Task: estimate the rev-vdW-DF2 result for a two-layer ZrSSe on ZrSe2 heterostructure in the AbC AcB stacking, with Se-Zr-S sequence from the bottom in the top layer (site order bottom to top, uppercase = anion, coherently strained layers) (remark: not checked against measurements).
Answer: VBM relative to the vacuum level above -5.553 eV and conduction band edge Ec relative to the vacuum level on the upper side -5.298 eV

Task: estimate the LDA result for a bilayer of GaSe-type In2SeTe (Se-In-In-Te from the bottom) on GaSe-type In2SeTe (Te-In-In-Se from the bottom) in AbbA BccB stacking (sites lettered from the bottom, anions in capitals) (remark: not checked against measurements).
Answer: VBM relative to the vacuum level above -5.348 eV and conduction band edge Ec relative to the vacuum level on the upper side -4.486 eV

Task: estimate the rev-vdW-DF2 with spin-orbit coupling result for monolayer SnSe2 on a polar monolayer of α-In2Se3-type In2Te3 (2×2 on √3×√3 cells, rotated by 30°, the polar layer strained to fit, the polar layer's dipole towards SnSe2, which lies on its fourfold side) (remark: not checked against measurements; rough, as the gap is nearly or fully closed).
Answer: valence band maximum relative to the vacuum above (at 0.50 of the way from Γ to K in the supercell's folded zone) -5.431 eV, layer 1 contribution to the VBM (layers counted from the bottom) 100 %, layer 2 contribution to the VBM (layers counted from the bottom) 0.00 %, conduction band minimum relative to the vacuum above (at 0.17 of the way from Γ to M in the supercell's folded zone) -5.436 eV, share of the CBM partial charge density in layer 1 from the bottom 98 % and share of the CBM partial charge density in layer 2 from the bottom 2 %

Q: What does rev-vdW-DF2 with spin-orbit coupling give for an antiparallel GaSe-type AlSe/SnS2 heterobilayer (AlSe on top) in AbC/BaaB stacking (site order bottom to top, uppercase = anion, coherently strained layers) (remark: not checked against measurements)?
A: The VBM relative to the vacuum level above (at 0.34 of the way from Γ to K) is -6.000 eV, the layer 1 contribution to the VBM (layers counted from the bottom) is 9 %, the layer 2 contribution to the VBM (layers counted from the bottom) is 91 %, the M-valley conduction band edge Ec relative to the vacuum level on the upper side is -5.450 eV, the share of the CBM partial charge density in layer 1 from the bottom is 99 % and the share of the CBM partial charge density in layer 2 from the bottom is 1 %.

Task: estimate the HSE06 on r2SCAN+rVV10 geometries result for 1L-PtSe2 on polar 1L-In2Te3 (α-In2Se3 type) (PtSe2 (2×2) rotated 30° on the six-coordinate face of the polar monolayer (√3×√3), the latter strained to match and polarized away from the interface) (remark: not checked against measurements).
Answer: valence band maximum relative to the vacuum above (at 0.40 of the way from Γ to K in the supercell's folded zone) -5.920 eV, layer 1 contribution to the VBM (layers counted from the bottom) 100 %, layer 2 contribution to the VBM (layers counted from the bottom) 0.00 %, EC − E_vac,top at M (supercell folded Brillouin zone) -4.728 eV, share of the CBM partial charge density in layer 1 from the bottom 92 % and share of the CBM partial charge density in layer 2 from the bottom 8 %

Task: estimate the LDA result for an antiparallel bilayer of boron phosphide in Ab Cb stacking (sites lettered from the bottom, anions in capitals) (remark: not checked against measurements).
Answer: VBM relative to the vacuum level above -5.351 eV and conduction band edge Ec relative to the vacuum level on the upper side -5.086 eV

Task: estimate the r2SCAN+rVV10 result for an α-In2Se3-type monolayer of In2SSe2 (S-In-Se-In-Se from the bottom) (relaxed from a polar start, fourfold metal below and sixfold above) (remark: not checked against measurements; another form is lower than the polar one).
Answer: VBM with respect to the top-side vacuum level (at 0.26 of the way from Γ to M) -6.615 eV and E_CBM(Γ) − E_vac (top side) -5.731 eV

Q: What does rev-vdW-DF2 with spin-orbit coupling give for a bilayer of GaSe-type GaInSe2 (Se-In-Ga-Se from the bottom) on SnSe2 in AbC BaaB stacking (site order bottom to top, uppercase = anion, coherently strained layers) (remark: not checked against measurements)?
A: The VBM relative to the vacuum level above (at 0.25 of the way from Γ to K) is -5.798 eV, the layer 1 contribution to the VBM (layers counted from the bottom) is 26 %, the layer 2 contribution to the VBM (layers counted from the bottom) is 74 %, the M-valley conduction band edge Ec relative to the vacuum level on the upper side is -5.291 eV, the share of the CBM partial charge density in layer 1 from the bottom is 97 % and the share of the CBM partial charge density in layer 2 from the bottom is 3 %.

Q: What does HSE06 on r2SCAN+rVV10 geometries give for a bilayer of α-In2Se3-type Al2Se3 (fourfold side down) in AbBcA CaAbC stacking (stacking listed bottom to top, anions in uppercase) (remark: not checked against measurements)?
A: The VBM with respect to the top-side vacuum level (at 0.24 of the way from Γ to M) is -7.111 eV, the layer 1 contribution to the VBM (layers counted from the bottom) is 0.00 %, the layer 2 contribution to the VBM (layers counted from the bottom) is 100 %, the M-valley conduction band edge Ec relative to the vacuum level on the upper side is -6.687 eV, the share of the CBM partial charge density in layer 1 from the bottom is 100 % and the share of the CBM partial charge density in layer 2 from the bottom is 0.00 %.

Q: What does optB86b-vdW give for monolayer GaSe-type AlSe on a polar monolayer of CuInP2Se6 (√3×√3 on 1×1 cells, rotated by 30°, the polar layer strained to fit, the polar layer's dipole towards GaSe-type AlSe, which lies on its side with the Cu) (remark: not checked against measurements)?
A: The VBM relative to the vacuum level above is -5.607 eV and the conduction band edge Ec relative to the vacuum level on the upper side is -4.639 eV.

Task: estimate the optB86b-vdW result for a vertical stack of monolayer ZrSe2 (top) and polar monolayer CuBiP2Se6 (bottom) (√3×√3 supercell stacked on 1×1 with a 30° rotation, lattice mismatch taken up by the polar layer, whose dipole points away from the ZrSe2 on its side without Cu) (remark: not checked against measurements).
Answer: VBM relative to the vacuum level above -5.734 eV and conduction band edge Ec relative to the vacuum level on the upper side -5.298 eV

Q: What does rev-vdW-DF2 give for an α-In2Se3-type In2Te3 bilayer with AcBbA BcCaB stacking and the fourfold-coordinated cations of both layers next to the interface (stacking listed bottom to top, anions in uppercase) (remark: not checked against measurements; a layer's own planes slip at some shifts, so it may keep its form only by symmetry)?
A: The VBM relative to the vacuum level above is -5.631 eV and the conduction band edge Ec relative to the vacuum level on the upper side is -5.288 eV.

Q: What does r2SCAN+rVV10 give for an antiparallel bilayer of Bi2Te3 in AbCaB CbAcB stacking (stacking listed bottom to top, anions in uppercase) (remark: not checked against measurements)?
A: The VBM relative to the vacuum level above (at 0.04 of the way from Γ to K) is -5.299 eV, the layer 1 contribution to the VBM (layers counted from the bottom) is 49 %, the layer 2 contribution to the VBM (layers counted from the bottom) is 51 %, the E_CBM(Γ) − E_vac (top side) is -4.338 eV, the share of the CBM partial charge density in layer 1 from the bottom is 42 % and the share of the CBM partial charge density in layer 2 from the bottom is 58 %.

Q: What does rev-vdW-DF2 give for parallel CdI2-type ZnBr2-on-ZrSe2 bilayer, AbC BcA stacked (site order bottom to top, uppercase = anion, coherently strained layers) (remark: not checked against measurements)?
A: The VBM relative to the vacuum level above is -5.658 eV and the conduction band edge Ec relative to the vacuum level on the upper side is -5.289 eV.

Q: What does LDA give for a GaSe multilayer of 4 layers stacked AbbA-CaaC-BccB-CbbC (stacking listed bottom to top, anions in uppercase) (remark: not checked against measurements)?
A: The VBM relative to the vacuum level above is -5.311 eV and the conduction band edge Ec relative to the vacuum level on the upper side is -4.111 eV.

Task: estimate the rev-vdW-DF2 result for a bilayer of WSiGeN4 (N-Ge-N-W-N-Si-N from the bottom) on WSiGeN4 (N-Si-N-W-N-Ge-N from the bottom) in AbBcBbA BcCaCcB stacking (sites lettered from the bottom, anions in capitals) (remark: not checked against measurements).
Answer: VBM relative to the vacuum level above -5.047 eV and conduction band edge Ec relative to the vacuum level on the upper side -3.544 eV

Q: What does r2SCAN+rVV10 give for the AbC AcB antiparallel stacking of bilayer CdI2-type CaCl2 (stacking listed bottom to top, anions in uppercase) (remark: not checked against measurements)?
A: The VBM relative to the vacuum level above (at 0.19 of the way from Γ to K) is -8.449 eV, the layer 1 contribution to the VBM (layers counted from the bottom) is 43 %, the layer 2 contribution to the VBM (layers counted from the bottom) is 57 %, the M-valley conduction band edge Ec relative to the vacuum level on the upper side is -2.352 eV, the share of the CBM partial charge density in layer 1 from the bottom is 75 % and the share of the CBM partial charge density in layer 2 from the bottom is 25 %.

Task: estimate the rev-vdW-DF2 with spin-orbit coupling result for a bilayer of WSiGeN4 (N-Ge-N-W-N-Si-N from the bottom) on WSi2N4 in AbBcBbA BcCaCcB stacking (site order bottom to top, uppercase = anion, coherently strained layers) (remark: not checked against measurements).
Answer: E_VBM(Γ) − E_vac (top side) -4.606 eV, layer 1 contribution to the VBM (layers counted from the bottom) 98 %, layer 2 contribution to the VBM (layers counted from the bottom) 2 %, K-point conduction-band minimum (CBM) measured from the upper-surface vacuum level -3.452 eV, share of the CBM partial charge density in layer 1 from the bottom 0.00 % and share of the CBM partial charge density in layer 2 from the bottom 100 %

Q: What does rev-vdW-DF2 with spin-orbit coupling give for a two-layer ZrSSe on SnSe2 heterostructure in the AbC BaC stacking, with S-Zr-Se sequence from the bottom in the top layer (site order bottom to top, uppercase = anion, coherently strained layers) (remark: not checked against measurements)?
A: The E_VBM(Γ) − E_vac (top side) is -5.986 eV, the layer 1 contribution to the VBM (layers counted from the bottom) is 74 %, the layer 2 contribution to the VBM (layers counted from the bottom) is 26 %, the M-valley conduction band edge Ec relative to the vacuum level on the upper side is -5.467 eV, the share of the CBM partial charge density in layer 1 from the bottom is 91 % and the share of the CBM partial charge density in layer 2 from the bottom is 9 %.

Task: estimate the HSE06 on r2SCAN+rVV10 geometries result for monolayer AgGaP2Se6 with a CuInP2S6-type structure (relaxed from a polar initial structure) (remark: not checked against measurements; it has no polar well).
Answer: energy of the valence band top at K measured from the vacuum level above -6.002 eV and E_CBM(Γ) − E_vac (top side) -4.158 eV

Task: estimate the HSE06 on r2SCAN+rVV10 geometries result for a bilayer of GaSe-type GaInS2 (S-In-Ga-S from the bottom) on PtSe2 in AbC BaaB stacking (sites lettered from the bottom, anions in capitals, strained to a common lattice) (remark: not checked against measurements).
Answer: E_VBM(Γ) − E_vac (top side) -5.674 eV, layer 1 contribution to the VBM (layers counted from the bottom) 100 %, layer 2 contribution to the VBM (layers counted from the bottom) 0.00 %, CBM with respect to the top-surface vacuum level (at 0.44 of the distance from Γ to M) -3.715 eV, share of the CBM partial charge density in layer 1 from the bottom 95 % and share of the CBM partial charge density in layer 2 from the bottom 5 %

Task: estimate the rev-vdW-DF2 with spin-orbit coupling result for 1L-SnSe2 on polar 1L-Al2Se3 (α-In2Se3 type) (1×1/1×1 stacking, polar layer strained to match, polarization pointing toward SnSe2 on its tetrahedral side) (remark: not checked against measurements; rough, as the gap is nearly or fully closed).
Answer: E_VBM(Γ) − E_vac (top side) -5.430 eV, layer 1 contribution to the VBM (layers counted from the bottom) 100 %, layer 2 contribution to the VBM (layers counted from the bottom) 0.00 %, M-valley conduction band edge Ec relative to the vacuum level on the upper side -5.426 eV, share of the CBM partial charge density in layer 1 from the bottom 5 % and share of the CBM partial charge density in layer 2 from the bottom 95 %

Q: What does rev-vdW-DF2 give for a 4-layer stack of GaS in AbbA CaaC AccA CbbC stacking (sites lettered from the bottom, anions in capitals) (remark: not checked against measurements)?
A: The VBM relative to the vacuum level above is -5.927 eV and the conduction band edge Ec relative to the vacuum level on the upper side is -4.181 eV.

Q: What does rev-vdW-DF2 with spin-orbit coupling give for a stack of two identically oriented CdCl2 monolayers in the AbC BcA arrangement (stacking listed bottom to top, anions in uppercase) (remark: not checked against measurements)?
A: The E_VBM(Γ) − E_vac (top side) is -8.077 eV, the layer 1 contribution to the VBM (layers counted from the bottom) is 50 %, the layer 2 contribution to the VBM (layers counted from the bottom) is 50 %, the E_CBM(Γ) − E_vac (top side) is -4.472 eV, the share of the CBM partial charge density in layer 1 from the bottom is 50 % and the share of the CBM partial charge density in layer 2 from the bottom is 50 %.